Simulation summary

MgCd3Se2Te2 (Cm) by r²SCAN → Debye temperature derived from elastic moduli 181.6 K